DFT results

1. clean (-111)-oriented monoclinic HfO2 surface, N atom (in C6H16NSi; bonded to 2 C and Si) of reacted SiH3(NiPr2) (split into C6H16NSi (on O) and H (on Hf)), coverage 0.76 per nm²: r²SCAN on r²SCAN+rVV10 geometries (remark: other products may be lower) initial-state Bader charge of N (no core hole) -1.54 e, Bader charge on N in the core-hole state, including the charge of the hole -1.33 e, increase in the adsorbate's Bader electron population with the core hole (an overestimate of the charge transfer) 0.15